Simulation summary

BEEF-vdW on rev-vdW-DF2 geometries run on bare Co(0001), ordered monolayer of the phosphonic acid C18H39O3P (R-PO(OH)2 → RPO3H* + ½ H2, R = octadecyl), 3.17 molecules per nm², 1 per cell (remark: not checked against measurements; uncertain by about 0.2 μB) finished: m_spin(coated FM slab) − m_spin(uncoated FM slab) = 0.1 μB per molecule